Computed values

1. CoVHfSi$_{2}$ (space group No. 119): DFT (PBEsol) (remark: without LO-TO splitting) highest optical phonon frequency at Γ 534 cm-1
2. Ni$_{3}$Co$_{2}$Fe$_{2}$ (space group No. 65): SevenNet-0 (machine-learned potential) (remark: without LO-TO splitting) highest optical phonon frequency at Γ 309 cm-1
3. vacancy-ordered double perovskite Cs$_{2}$TeI$_{6}$: N12 (remark: without LO-TO splitting) highest optical phonon frequency at Γ 153 cm-1
4. C$_{18}$H$_{10}$Se$_{4}$ (space group No. 2): rVV10 (remark: without LO-TO splitting) highest optical phonon frequency at Γ 3122 cm-1
5. Cu$_{5}$Ir (space group No. 123): PET-OMAD-S (machine-learned potential) (remark: without LO-TO splitting) highest optical phonon frequency at Γ 251 cm-1
6. Al2Ir (space group I41/amd): MACE-MPA-0 (machine-learned potential) (remark: without LO-TO splitting) highest optical phonon frequency at Γ 343 cm-1
7. Cu$_{8}$Ni$_{2}$IrRu (space group No. 139): MACE-MPA-0 (machine-learned potential) (remark: without LO-TO splitting) highest optical phonon frequency at Γ 245 cm-1
8. Hf$_{4}$CP (space group No. 109): SevenNet-0 (machine-learned potential) (remark: without LO-TO splitting) highest optical phonon frequency at Γ 559 cm-1